First-principles data

Formula; System; Functional; Remark; Result
(0001)-oriented hexagonal La2O3 with a hydroxylated surface carrying 10.0 OH sites per nm²; "C atom (in C4H13N2OTi; bonded to 3 H and N; one of 4 alike) of the adsorbed product of the step O-Ti(NMe2)3* + H2O → O-Ti(NMe2)2(OH)* + HNMe2 (earlier: Ti(NMe2)4 binds at O-H and loses NMe2 as HNMe2), at a coverage of 0.83/nm²"; HSE06 ΔSCF on r²SCAN+rVV10 geometries; "its lab check passed, but had no case like this; one of several forms of this termination; the surface is metastable, as it has a lower form; the product may have lower forms; a little less sure, as it converged slowly"; C 1s binding energy (referenced to the vacuum level of the adsorbate-free surface, calibrated to one measured line) 289.46 eV
bare Cu(100); "C atom (in CH3; bonded to 3 H, and to 2 Cu of the surface; one of 2 alike) of reacted InMe3 (split into CH3In (on Cu) and 2 × CH3 (on Cu)), coverage 0.99 per nm²"; RPBE ΔSCF on r²SCAN+rVV10 geometries; "its lab check passed, but had no case like this; other products may be lower"; C 1s core-level binding energy relative to E_F (calibrated against one experimental peak) 283.55 eV
Ru(0001)-(1×1)-H with H in all fcc hollows; "C atom (in a molecule with no bond to the surface; bonded to 3 H and Si; one of 3 alike) of intact adsorbed SiMe3(NMe2), at a coverage of 0.99/nm²"; PBEsol ΔSCF on r²SCAN+rVV10 geometries; "its lab check passed, but had no case like this; the hole is probably overscreened in this small cell"; C 1s core-level binding energy relative to E_F (calibrated against one experimental peak) 283.80 eV
OH-terminated m-HfO2(-111) (terminal OH: 2.3 nm⁻², bridging OH: 2.3 nm⁻²); "C atom (in C3H7AlO; bonded to 3 H and C; one of 2 alike) of the adsorbed product of the step O-H* + O-AlMe(OiPr)* → (O)2Al(OiPr)* + CH4 (earlier: AlMe2(OiPr) monomer binds at O-H and loses Me as CH4), at a coverage of 0.76/nm²"; r²SCAN ΔSCF on r²SCAN+rVV10 geometries; "its lab check passed, but had no case like this; the product may have lower forms"; C 1s binding energy (referenced to the vacuum level of the adsorbate-free surface, calibrated to one measured line) 289.79 eV
amorphous SiO2 with 4.1 Si-CH3 per nm²; "surface C atom (bonded to 2 H, and to N of the adsorbate; 0.9 Å above the adsorbate-free surface's top heavy atom) beside reacted atomic N (turned into CH3N (with CH3 from the slab, on Si)), coverage 0.69 per nm²"; r²SCAN ΔSCF on r²SCAN+rVV10 geometries; "its lab check passed, but had no case like this; one small patch, and a learned potential made the glass; other products may be lower; about the mean of a spin-split line"; C 1s binding energy (referenced to the vacuum level of the adsorbate-free surface, calibrated to one measured line) 290.20 eV
bare β-Ga2O3 (010) surface; C atom (bonded to H and 2 C, and to Ga of the surface) of intact adsorbed acetylacetone (enol), at a coverage of 0.73/nm²; r²SCAN ΔSCF on r²SCAN+rVV10 geometries; "its lab check passed, but had no case like this; the surface is metastable, as it has a lower form; at best metastable, as a reacted form is lower; a bond of the surface opens"; C 1s binding energy (referenced to the vacuum level of the adsorbate-free surface, calibrated to one measured line) 289.96 eV
hydroxyl-terminated wurtzite ZnO(0001) with bridging OH at a surface density of 5.6 nm⁻²; "C atom (in C5H13InNO; bonded to 3 H and N; one of 2 alike) of the adsorbed product of the step O-InMe(dmp)* + H2O → O-In(OH)(dmp)* + CH4 (earlier: InMe2(dmp) binds at O-H and loses Me as CH4; dmp = 3-dimethylaminopropyl), at a coverage of 0.92/nm²"; r²SCAN ΔSCF on r²SCAN+rVV10 geometries; "its lab check passed, but had no case like this; the slab has an unscreened polarization field; the slab's own field lowers the top's lines by roughly 0.2 eV against the substrate's; the product may have lower forms"; C 1s binding energy (referenced to the vacuum level of the adsorbate-free surface, calibrated to one measured line) 289.31 eV
fluorinated bixbyite Y2O3(111), with 3.1 bridging F per nm²; "C atom (in C3H9Si; bonded to 3 H and Si; C-Si 1.85 Å) of reacted SiMe3Cl (split into C3H9Si (on O) and Cl (on Y)), coverage 0.52 per nm²"; HSE06 ΔSCF on r²SCAN+rVV10 geometries; "its lab check passed, but had no case like this; other products may be lower"; C 1s binding energy (referenced to the vacuum level of the adsorbate-free surface, calibrated to one measured line) 289.01 eV
bare AlN(10-10); "C atom (bonded to O and W; C-O 1.14 Å, C-W 2.05 Å; one of 2 alike) of intact adsorbed W(CO)6, coverage 1.08 per nm²"; PBEsol ΔSCF on r²SCAN+rVV10 geometries; "its lab check passed, but had no case like this; at best metastable, as a reacted form is lower; a bond of the surface opens"; C 1s binding energy (referenced to the vacuum level of the adsorbate-free surface, calibrated to one measured line) 290.66 eV
dimerized Si(100) (2×1) with a monolayer of Br, one on each dimer atom; "C atom (in CH3; bonded to 3 H, and to Si of the surface) of reacted InMe3 (split into C2H6BrIn (with Br from the slab, with no bond to the surface) and CH3 (on Si)), at a coverage of 0.85/nm²"; HSE06 ΔSCF on r²SCAN+rVV10 geometries; "its lab check passed, but had no case like this; other products may be lower"; C 1s binding energy (referenced to the vacuum level of the adsorbate-free surface, calibrated to one measured line) 288.57 eV
Si0.5Ge0.5(100)(2×1) surface with one hydrogen atom bonded to each end of every dimer; "C atom (in C4H13N2Si; bonded to 3 H and N; one of 4 alike) of the adsorbed product of the step Si-H* + SiH(NMe2)3 → Si-SiH(NMe2)2* + HNMe2, at a coverage of 0.82/nm²"; HSE06 ΔSCF on r²SCAN+rVV10 geometries; "its lab check passed, but had no case like this; one random arrangement of the alloy; the product may have lower forms"; C 1s binding energy (referenced to the vacuum level of the adsorbate-free surface, calibrated to one measured line) 290.41 eV
hydroxylated (0001) surface of α-Al2O3 with a bridging OH density of 15.3 nm⁻²; "C atom (in C9H24N3Zr; bonded to 2 H, N and C; one of 3 alike) of the adsorbed product of the step O-H* + Zr(NEtMe)4 → O-Zr(NEtMe)3* + HNEtMe, at a coverage of 0.73/nm²"; PBEsol ΔSCF on r²SCAN+rVV10 geometries; "its lab check passed, but had no case like this; the product may have lower forms"; C 1s binding energy (referenced to the vacuum level of the adsorbate-free surface, calibrated to one measured line) 289.38 eV
hydroxylated monoclinic ZrO2(-111), with 4.5 bridging OH per nm²; "C atom (bonded to O and Ru; one of 2 alike) of intact adsorbed RuCpEt(CO)2, coverage 0.75 per nm²"; PBEsol ΔSCF on r²SCAN+rVV10 geometries; its lab check passed, but had no case like this; C 1s binding energy (referenced to the vacuum level of the adsorbate-free surface, calibrated to one measured line) 292.34 eV
clean NiSi(010) (Pnma setting, b the shortest axis); C atom (bonded to H and 2 C, and to Ni of the surface) of intact adsorbed RuCp2, at a coverage of 0.89/nm²; PBEsol ΔSCF on r²SCAN+rVV10 geometries; "its lab check passed, but had no case like this; the thin slab distorts; the surface is metastable, as it has a lower form; partly dissociated, with a bond stretched by over 18%"; C 1s core-level binding energy relative to E_F (calibrated against one experimental peak) 284.28 eV
bare Ta(110); "C atom (in C2H6Ga; bonded to 3 H and Ga, and to Ta of the surface) of the adsorbed product of the step GaMe3 → GaMe2* + Me*, coverage 0.81 per nm²"; r²SCAN ΔSCF on r²SCAN+rVV10 geometries; "its lab check passed, but had no case like this; the product may have lower forms"; C 1s core-level binding energy relative to E_F (calibrated against one experimental peak) 283.62 eV
bare θ-TaN(0001), ending in Ta; "C atom (in C5HF6O2; bonded to H and 2 C, and to 2 Ta of the surface) of reacted hexafluoroacetylacetone (enol) (split into C5HF6O2 (on Ta) and H (on Ta)), at a coverage of 1.12/nm²"; PBEsol ΔSCF on r²SCAN+rVV10 geometries; "its lab check passed, but had no case like this; the surface is metastable, as it has a lower form; other products may be lower"; C 1s core-level binding energy relative to E_F (calibrated against one experimental peak) 284.83 eV
adsorbate-free Al (111) facet; "C atom (bonded to 3 H and Si; one of 2 alike) of intact adsorbed SiMe2(NMe2)2, at a coverage of 0.91/nm²"; PBEsol ΔSCF on r²SCAN+rVV10 geometries; "its lab check passed, but had no case like this; the hole is probably overscreened in this small cell"; C 1s core-level binding energy relative to E_F (calibrated against one experimental peak) 285.03 eV
bare 4H-SiC(11-20); "surface C atom (bonded to 3 Si, and to C of the adsorbate; level with the adsorbate-free surface's top heavy atom) beside reacted acetylacetone (enol) (split into C5H7O2 (on C and Si) and H (on C)), at a coverage of 0.93/nm²"; HSE06 ΔSCF on r²SCAN+rVV10 geometries; other products may be lower; "C 1s binding energy (referenced to the vacuum level of the adsorbate-free surface, calibrated to one measured line) 288.54 eV; E_B(C 1s) − E_B(substrate C 1s) 0.64 eV"
amorphous Ta2O5 with 4.7 OH groups/nm²; "C atom (in C4H14N2OZr; bonded to 3 H and N; one of 4 alike) of the adsorbed product of the step O-Zr(NMe2)3* + H2O → O-Zr(NMe2)2(OH)* + HNMe2 (earlier: Zr(NMe2)4 binds at O-H and loses NMe2 as HNMe2), at a coverage of 0.79/nm²"; PBEsol ΔSCF on r²SCAN+rVV10 geometries; "its lab check passed, but had no case like this; one small patch, and a learned potential made the glass; the surface is metastable, as it has a lower form; one NMe2 had taken a further hydrogen beforehand, which the equation doesn't show; the product may have lower forms"; C 1s binding energy (referenced to the vacuum level of the adsorbate-free surface, calibrated to one measured line) 290.51 eV
adsorbate-free Pt (111) facet; "C atom (in C5MoO5; bonded to O and Mo) of reacted Mo(CO)6 (split into C5MoO5 (on Pt) and CO (on Pt)), at a coverage of 0.94/nm²"; r²SCAN ΔSCF on r²SCAN+rVV10 geometries; "its lab check passed, but had no case like this; other products may be lower; a charge-transfer final state, so the main line may lie higher"; C 1s core-level binding energy relative to E_F (calibrated against one experimental peak) 285.82 eV
hydroxylated anatase TiO2(001) at a terminal OH coverage of 4.7 nm⁻²; "C atom (in C6H16N, which has no bond to the surface; bonded to 3 H and C; one of 3 alike) of reacted NEt3 (turned into C6H16N (with H from the slab, with no bond to the surface)), at a coverage of 0.78/nm²"; HSE06 ΔSCF on r²SCAN+rVV10 geometries; "the real surface's full reconstruction is left out; other products may be lower"; C 1s binding energy (referenced to the vacuum level of the adsorbate-free surface, calibrated to one measured line) 291.29 eV
O(2×1)/W(110) with threefold-hollow adsorption at θ_O = 0.5; "C atom (in C3H9Si; bonded to 3 H and Si; one of 3 alike) of the adsorbed product of the step SiMe3(NMe2) → SiMe3* + NMe2*, at a coverage of 0.88/nm²"; r²SCAN ΔSCF on r²SCAN+rVV10 geometries; "its lab check passed, but had no case like this; the product may have lower forms; the hole is probably overscreened in this small cell"; C 1s core-level binding energy relative to E_F (calibrated against one experimental peak) 284.38 eV
O(2×1)/Mo(110) with threefold-hollow adsorption at θ_O = 0.5; "C atom (in C3H8N; bonded to 3 H and C) of reacted Zr(NEtMe)4 (split into C9H24N3Zr (on Mo and O) and C3H8N (on Mo)), at a coverage of 0.55/nm²"; r²SCAN ΔSCF on r²SCAN+rVV10 geometries; "its lab check passed, but had no case like this; other products may be lower"; C 1s core-level binding energy relative to E_F (calibrated against one experimental peak) 284.68 eV
bare Ir(111); "C atom (in C10H9Co2O4; bonded to C, and to 3 Ir of the surface) of reacted dicobalt hexacarbonyl tert-butylacetylene (split into C10H9Co2O4 (on Ir), 2 × CO (on Ir) and H (on Ir)), coverage 0.63 per nm²"; r²SCAN ΔSCF on r²SCAN+rVV10 geometries; "its lab check passed, but had no case like this; other products may be lower"; C 1s core-level binding energy relative to E_F (calibrated against one experimental peak) 284.11 eV